Crystal, Case, Theory, Remark, C 1s XPS binding energy referred to the vacuum level of the surface before adsorption and calibrated to a single measured peak [eV]
amorphous SiO₂ surface at a coverage of 4.1 OH per nm², "C atom (in C2H8NOSi; bonded to 3 H and N; one of 2 alike) of the adsorbed product of the step O-SiH(NMe2)2* + H2O → O-SiH(NMe2)(OH)* + HNMe2 (earlier: SiH(NMe2)3 binds at O-H and loses NMe2 as HNMe2), surface coverage 0.69 nm⁻²", HSE06 ΔSCF on r2SCAN+rVV10 geometries, "its lab check passed, but had no case like this; one small patch, and a learned potential made the glass; the surface is metastable, as it has a lower form; the product may have lower forms", 291.35